Simulation summary

Pb4Sn2TaSbO13 (space group C2)
functional: r2SCANh
magnetic moment: 0.00 μB per atom

Dy2O2Se (space group P-3m1)
functional: r2SCAN
remark: 4f moments left out
magnetic moment: 0.00 μB per atom

ErLuTe2 (space group R-3m, rhombohedral)
functional: r2SCAN
remark: 4f moments left out
magnetic moment: 0.00 μB per atom

Y4Pd3Al (space group Pmm2, orthorhombic)
functional: r2SCAN
magnetic moment: 0.00 μB per atom

Y2Zr2O7 pyrochlore
functional: r2SCAN0
magnetic moment: 0.00 μB per atom

ZrAsTe (space group P4/nmm)
functional: r2SCAN+D4
magnetic moment: 0.00 μB per atom

CaScTe2 (space group P-3m1, trigonal)
functional: r2SCAN
magnetic moment: 0.00 μB per atom

Ru2ZnB2 (space group Cmmm)
functional: r2SCAN
magnetic moment: 0.00 μB per atom

Li2CrW2O8 (space group P-1)
functional: r2SCAN+U
remark: the magnetic order is undecided
magnetic moment: 0.31 μB per atom

NaIn2Se2 (space group R-3m, rhombohedral)
functional: r2SCAN+rVV10
magnetic moment: 0.00 μB per atom

Na3Ge (space group P4_2/mnm, tetragonal)
functional: r2SCAN
magnetic moment: 0.00 μB per atom

Sn5Se4S (space group R-3m, rhombohedral)
functional: optB86b-vdW
magnetic moment: 0.00 μB per atom

W2AlB2 (space group P4/mbm, tetragonal)
functional: r2SCAN+rVV10
magnetic moment: 0.00 μB per atom

CoFeSe2 (space group P-4m2)
functional: HSEsol
magnetic moment: 0.00 μB per atom

MgIn2SnO6 (space group R3, rhombohedral)
functional: HSEsol
magnetic moment: 0.00 μB per atom

TiTa3C2N2 (space group R-3m, rhombohedral)
functional: r2SCAN
magnetic moment: 0.00 μB per atom

Ag2Cd3SiSe6 (space group Cc, monoclinic)
functional: r2SCAN+rVV10
magnetic moment: 0.00 μB per atom

AgAl2AsTe2 (space group I-4m2, tetragonal)
functional: r2SCAN+rVV10
magnetic moment: 0.00 μB per atom

Ag3Au3In (space group R3, rhombohedral)
functional: r2SCAN
magnetic moment: 0.00 μB per atom

L21 Fe2TaAl
functional: r2SCAN
magnetic moment: 0.00 μB per atom

CsPuO4 (space group P2_1/c, monoclinic)
functional: r2SCAN
magnetic moment: 0.00 μB per atom

Na4HgP2 (space group R-3m, rhombohedral)
functional: HSE06+D3
magnetic moment: 0.00 μB per atom

Sc5Tl2O2 (space group P4/mmm, tetragonal)
functional: r2SCAN
magnetic moment: 0.00 μB per atom

Nd(OH)2F (space group P2_1/m, monoclinic)
functional: r2SCAN+rVV10
remark: 4f moments left out
magnetic moment: 0.00 μB per atom